crystal & space group & method & remark & energy of formation [eV/atom] \\
\hline
K2PbBr6 & I4/m & LDA & - & -1.36 \\
ordered Mg0.5Cd0.5Te0.25Se0.75 & No. 8 & r2SCAN+D3(BJ)-ATM & doubtful: it includes the strain energy of another functional's geometry & -1.01 \\
MoS2Se2V & No. 187 & rev-vdW-DF2 & - & -0.85 \\
InGa3S4 & R3m & r2SCAN+D3(BJ) & - & -0.77 \\